| Compound | Symmetry | System | Theory | Cohesive energy [eV per atom] | observed |
|---|---|---|---|---|---|
| spinel Rh2CuS4 | Fd-3m, No. 227 | - | r2SCAN meta-GGA | 4.38 | - |
| Ruddlesden-Popper Sr2TiO4 | I4/mmm | on the r2SCAN structure | RPA | 5.82 | - |
| monoclinic WO2 | - | - | r2SCAN meta-GGA | 6.63 | cohesive energy = 6.71 eV per atom (heats of formation) |
| monoclinic Cu2PbO2 | C2/c, No. 15 | - | r2SCAN meta-GGA | 4.05 | - |
| alpha-Ta2SrO6 | - | - | r2SCAN meta-GGA | 7.13 | - |
| trigonal CaI2 | P-3m1, No. 164 | geometry optimized at the r²SCAN+rVV10 level | AFQMC | 3.42 | cohesive energy = 221.3 kcal/mol |
| rutile CrO2 | P42/mnm | - | r2SCAN meta-GGA | 5.24 | cohesive energy = 5.16 eV per atom |
| cotunnite-type SrH2 | - | r²SCAN-relaxed geometry | diffusion Monte Carlo | 2.80 | cohesive energy = 2.69 eV per atom |